Computed values

compound, system, method, remark, harmonic wavenumber (intensity-weighted mean) [cm-1]
(101) surface of α-cristobalite SiO2 with 4.9 Q³ silanols/nm², "band of the O-H stretch of OH bonded to In (2 modes per cell) at the reacting site before the step In-O-H* + HfCl4 → In-O-HfCl3* + HCl (earlier: InMe3 binds at O-H and loses Me as CH4, then H2O replaces the grafted group's Me with OH, releasing CH4 (twice)), 1.6 nm² cell", GGA-PBEsol, such values missed their lab check in r2SCAN+rVV10, 3704